Computed values

[TASK] As_2O≡Ga• centre near the interface of Al2O3 on cation-terminated In0.5Ga0.5As(001), depth 0.4 Å in In0.5Ga0.5As from interface 1, upper cation-terminated In0.5Ga0.5As(001)/Al2O3 interface (remark: one site in one model; shallow levels aren't counted): equilibrium charge state with EF = E_VBM of In0.5Ga0.5As = 1 e, most stable defect charge when the Fermi energy is at the bottom of the In0.5Ga0.5As conduction band = 0.00 e